| Compound | Space group | Method | Result |
|---|---|---|---|
| MoNbO$_{4}$ | Cmmm, No. 65 | r²SCAN+U | Nb 4d electron count per atom (filled states) 2.5; mean energy of the filled niobium 4d states measured from the valence band edge -5.53 eV; Mo 4d electron count per atom (filled states) 4.0; mean energy of the filled molybdenum 4d states measured from the valence band edge -2.87 eV; O 2p electron count per atom (filled states) 4.9; mean energy of the filled oxygen 2p states measured from the valence band edge -4.25 eV |
| C16H10HgN4S4 | C2 | r²SCAN+rVV10 | Hg 5d electron count per atom (filled states) 9.9; mean energy of the filled mercury 5d states measured from the valence band edge -6.24 eV; C 2p electron count per atom (filled states) 2.7; mean energy of the filled carbon 2p states measured from the valence band edge -4.71 eV; N 2p electron count per atom (filled states) 3.6; mean energy of the filled nitrogen 2p states measured from the valence band edge -3.75 eV |
| Se$_{3}$Sr | Pc, No. 7 | r²SCAN+rVV10 | pressure coefficient of the band gap dE_g/dP -73.2 meV/GPa; calculated derivative of the band gap with respect to ln V 2.47 eV; calculated direct-gap volume deformation potential a$_{V}$ 1.65 eV; bulk modulus (K) 33.7 GPa |
| Ga$_{16}$Ni$_{7}$Ti$_{6}$ | Fm$\bar{3}$m, No. 225 | r2SCAN | real permittivity ε′ at 633 nm 3.5; imaginary part of the dielectric constant at a wavelength of 633 nm 28 |